Simulation summary

Crystal & Space group & Theory & Result \\
\hline
Ba$_2$NF & P$\bar{3}$m1 & DFT-r2SCAN & volume 22.3 Å³/atom \\
antifluorite Na$_2$O & - & DFT-r2SCAN & highest vibration at Γ, without the longitudinal shift 291 cm⁻¹; frequency of the strongest infrared line 291 cm⁻¹; share of the strongest infrared line in the strength of all 100 %; strength of the strongest infrared line 797 km/mol per formula unit; strength per volume of all the infrared lines 18.95 km/mol per Å³ \\
Hg$_3$GeS$_2$F$_6$ & P$\bar{3}$m1 & r²SCAN+D4 & formation energy -1.68 eV/atom \\
2H-ScCuO$_2$ & - & DFT-r2SCAN & formation energy -2.59 eV/atom \\